Crystal & Symmetry & System & Theory & Remark & ¹⁸¹Ta isotropic hyperfine constant a [MHz] \\
\hline
baddeleyite-type HfO2 & - & (S_O–Ta_Hf) defect complex, charge 0, spin 1/2, on the O site with 3 Hf at a mean 2.08 Å, about C1 symmetry, nucleus: Ta with 6 O at 2.08 to 2.21 Å and 1 S at 2.32 Å, part of the defect and with the most spin & PBEsol on HSE06 geometries & transition-metal guests' couplings missed their lab check; much of the isotropic part may be the PAW potential's error; the PAW potential made test molecules' isotropic parts too large; the orbital term is left out, and may be large; the isotropic part lacks core polarization & -233 \\
HfZrO4 & Pc & Sr on Hf's site next to Ta on Hf's site, polar orthorhombic phase, Hf and Zr in alternate (001) planes, charge 0, spin 1/2, about C1 symmetry, nucleus: Ta with 7 O at 1.85 to 2.28 Å, part of the defect, 3.74 Å from the atom with the most spin & PBEsol on HSE06 geometries & transition-metal guests' couplings missed their lab check; this charge is never the stable one; the PAW potential made test molecules' isotropic parts too large; the isotropic part lacks core polarization & -0.74 \\